| Formula | Case | Functional | Remark | Result |
|---|---|---|---|---|
| a-SiO$_2$ (4.1 OH/nm²) | C atom (in a molecule with no bond to the surface; bonded to 2 H and 2 C; 0.4 Å above the adsorbate-free surface's top heavy atom; one of 3 alike) of intact adsorbed HexSH, coverage = 0.69/nm2 | r²SCAN+rVV10 | one small patch, and a learned potential made the glass; the surface is metastable, as it has a lower form | length of the C–H bond 1.10 Å; bond distance R(C–C) 1.52 Å |
| bare Ru(0001) | C atom (in C2H5Ga; bonded to 2 H, C and Ga) of reacted GaEt3 (split into C2H5Ga (on Ru) and 2 × C2H5 (on Ru)), coverage 0.99 per nm² | r²SCAN+rVV10 | other products may be lower | length of the C–H bond 1.09 Å; bond distance R(C–C) 1.53 Å; length of the C–Ga bond 1.97 Å; vertical position with respect to the top non-H surface atom prior to adsorption 3.9 Å |